First-principles data

Task: estimate the DFT (PBEsol) result for Zr3PtPdNiGa3 in P-62m, no. 189.
Answer: average volume per atom 16.5 Å^3/atom

Task: estimate the r2SCAN meta-GGA result for Co6PdNi5 in Immm, no. 71.
Answer: crystal density 9.420 g/cm^3, average nearest-neighbor distance ⟨dNN⟩ 2.438 angstrom, length of lattice vector a 3.462 angstrom, b 7.320 angstrom, length of lattice vector c 10.48 angstrom and ⟨d⟩ from the Pd site to its 12 NNs 2.549 angstrom

Task: estimate the SevenNet-0 (machine-learned potential) result for Ti2Cu2WRu3 in P4mm, no. 99.
Answer: lowest zone-center optical phonon frequency (negative if imaginary) 64.30 cm⁻¹

Q: What does HSE06 hybrid DFT give for Cr4Al in I4/m, no. 87?
A: The lowest zone-center optical phonon frequency (negative if imaginary) is 248.2 cm⁻¹.